Relaxed structures from a DFT study of Ti on Hf's site next to Y on Hf's site in HfZrO4 (Pc); polar orthorhombic phase, Hf and Zr in alternate (001) planes

They can include metastable forms, forms that only their symmetry keeps from distorting, and reference structures, such as a clean host or a free molecule. Many lattices were held, and may come from another functional. Learned potentials proposed many of the starting structures, and made any amorphous part.

A supercell with the defect (22 Hf, 96 O, 1 Ti, 1 Y and 24 Zr atoms, net moment 1 μB), relaxed in HSE06:
144
Lattice="-5.2731 -10.1022 5.0861 -5.25 5.0511 -10.1482 5.2808 -5.0511 -10.1641" pbc="T T T"
Zr -0.132 -1.192 -17.761
O -1.387 0.186 -16.468
O -1.446 -4.939 -16.436
O -0.715 -2.216 -15.961
Hf 0.2 -3.868 -15.223
Hf -2.433 -1.169 -15.222
Ti -2.403 -6.112 -15.125
O -3.747 -5.249 -14.022
O -1.172 -4.874 -13.973
O -3.81 -0.178 -13.96
O -1.179 0.183 -13.956
O -1.92 -7.18 -13.467
O -4.538 -2.896 -13.415
O 0.71 -2.875 -13.432
O -1.912 -2.178 -13.427
O -4.495 -7.902 -13.255
Zr -2.761 -8.893 -12.66
Zr -5.414 -6.242 -12.66
Zr -0.138 -6.246 -12.69
Zr -2.759 -3.863 -12.688
Zr 2.492 -3.871 -12.688
Zr -0.135 -1.178 -12.686
Zr -2.773 1.19 -12.676
O 3.808 -4.937 -11.454
O -4.033 -10.29 -11.386
O -1.393 -9.933 -11.405
O -4.029 -5.229 -11.425
O 1.208 -5.228 -11.411
O -1.401 -4.869 -11.416
O -4.027 -0.179 -11.406
O -1.396 0.187 -11.406
O -0.721 -7.263 -10.9
O -3.34 -2.855 -10.873
O 1.934 -2.852 -10.882
O -5.969 -2.197 -10.884
O -0.711 -2.196 -10.88
O -3.338 2.197 -10.859
O -3.316 -7.926 -10.801
O -5.977 -7.239 -10.848
Hf 0.194 -8.933 -10.157
Hf -5.071 -3.869 -10.153
Hf 0.193 -3.87 -10.155
Hf -2.45 -11.278 -10.144
Hf -5.073 -8.93 -10.144
Hf -2.436 -6.223 -10.143
Hf 2.813 -6.243 -10.14
Hf -2.435 -1.176 -10.15
Hf -5.067 1.185 -10.142
O -3.829 -10.289 -8.875
O -1.2 -9.911 -8.899
O -3.825 -5.221 -8.895
O 1.422 -5.239 -8.893
O -6.452 -4.869 -8.88
O -1.192 -4.864 -8.893
O -3.825 -0.192 -8.882
O -6.446 0.181 -8.868
O -1.182 0.169 -8.889
O 4.012 -4.938 -8.843
O -1.921 -12.293 -8.369
O 0.706 -7.919 -8.365
O 3.345 -7.277 -8.359
O 0.72 -2.867 -8.357
O -7.144 -2.193 -8.387
O -1.923 -2.183 -8.353
O -4.565 -7.924 -8.334
O -7.19 -7.22 -8.331
O -1.923 -7.208 -8.334
O -4.558 -2.865 -8.348
O -4.552 2.167 -8.34
Zr -0.155 -11.264 -7.615
Zr -2.786 -8.907 -7.618
Zr 2.469 -8.935 -7.588
Zr -5.41 -6.246 -7.603
Zr -0.144 -6.231 -7.613
Zr -7.994 -3.88 -7.642
Zr -2.781 -3.864 -7.613
Zr 2.485 -3.884 -7.624
Zr -5.42 -1.167 -7.645
Zr -0.145 -1.187 -7.612
Zr -2.784 1.184 -7.605
O 1.191 -10.233 -6.358
O -9.198 -5.219 -6.36
O -4.041 -10.278 -6.326
O -1.424 -9.848 -6.34
O -4.01 -5.255 -6.335
O 1.227 -5.223 -6.335
O -1.407 -4.852 -6.331
O -6.621 -4.839 -6.318
O -4.088 -0.197 -6.322
O -1.424 0.174 -6.328
O -0.72 -12.169 -5.857
O -3.353 -7.902 -5.79
O 1.909 -7.885 -5.801
O -5.98 -7.237 -5.786
O -0.703 -7.227 -5.79
O -3.426 -2.828 -5.807
O 1.909 -2.846 -5.81
O -8.287 -2.616 -5.808
O -0.741 -2.21 -5.81
O -3.353 2.187 -5.797
O -6.06 -2.225 -5.737
Hf -2.434 -11.258 -5.088
Hf -5.078 -8.92 -5.061
Hf 0.181 -8.923 -5.089
Hf -7.717 -6.21 -5.058
Hf -2.427 -6.24 -5.076
Hf 0.184 -3.87 -5.069
Hf -2.446 -1.182 -5.06
Y 0.15 -13.946 -5.029
Hf -5.048 -3.967 -5.038
O -3.817 -10.277 -3.803
O -1.177 -9.93 -3.811
O -3.819 -5.237 -3.814
O -6.449 -4.886 -3.789
O -1.186 -4.88 -3.809
O -3.822 -0.183 -3.805
O -1.18 0.171 -3.812
O -9.045 -5.261 -3.742
O -1.896 -12.317 -3.311
O -4.555 -7.924 -3.262
O -7.182 -7.257 -3.261
O -1.92 -7.236 -3.272
O -4.56 -2.878 -3.279
O 0.709 -2.86 -3.273
O -1.914 -2.195 -3.289
Zr -2.787 -8.918 -2.527
Zr -5.428 -6.256 -2.506
Zr -0.143 -6.246 -2.536
Zr -2.776 -3.863 -2.528
Zr -0.137 -1.166 -2.509
O -4.061 -10.277 -1.253
O -4.042 -5.237 -1.261
O -1.406 -4.866 -1.252
O -1.424 -9.92 -1.247
O -3.359 -7.902 -0.711
O -5.989 -7.254 -0.702
O -3.361 -2.857 -0.736
O -0.708 -2.193 -0.714
Hf -2.464 -11.287 0.009
Hf -5.087 -8.925 0.028
Hf -2.453 -6.225 -0.002
O -3.827 -10.27 1.25
O -3.826 -5.228 1.253
O -4.538 -7.926 1.859
